According to r2SCAN+rVV10 with HSE06 band edges, chalcopyrite-type CuPN2(101) with a tetragonal Ba2Nb5O9(001) overlayer (remark: this method failed a lab check: a barrier's change between two metals on one substrate) has an electron barrier height of 2.12 eV and a hole barrier height of 1.17 eV.
At the r2SCAN+rVV10 level, Pm-3m Ti3AlN(100) on Fm-3m BaS(100) shows a minimum atom–atom distance between film and substrate of 2.60 Å and an interface dipole of 1.78 eV.
At the r2SCAN+rVV10 level, hafnium oxide (210) (polar orthorhombic hafnia type) with a copper(001) overlayer (remark: this method failed a lab check: a work of adhesion's change between two substrates) shows a W_sep of 1.23 J m-2, a work of adhesion (lesser of the work of separation and twice the metal surface energy) of 1.23 J m-2 and a Young contact angle θ_Y of 113 deg.
According to r2SCAN+rVV10, an orthorhombic trinickel boride (011)/hexagonal ruthenium(10-10) stack has a W_sep of 5.19 J m-2, a minimum atom–atom distance between film and substrate of 2.15 Å and a work function of Ni3B minus that of Ru of -0.0189 eV.
At the r2SCAN+rVV10 level, a tetragonal strontium tungstate (001)/monoclinic AlGa3N4(010) [wurtzite (11-20)] stack shows a W_sep of 1.77 J m-2, a minimum atom–atom distance between film and substrate of 1.80 Å and an interface dipole of -0.232 eV.
At the r2SCAN+rVV10 level, a tetragonal titanium diantimonide (112)/cubic vanadium dihydride (111) stack shows a W_sep of 1.23 J m-2, a minimum atom–atom distance between film and substrate of 1.96 Å and a work function of TiSb2 minus that of VH2 of -0.0366 eV.
At the r2SCAN+rVV10 with HSE06 band edges level, Pt(111) on LiF(001) (rock salt structure) shows an electron barrier height of 7.50 eV.
According to r2SCAN+rVV10, a tetragonal CoPt(001)/tetragonal barium peroxide (001) stack (remark: this method failed a lab check: work of separation) has a W_sep of 2.83 J m-2.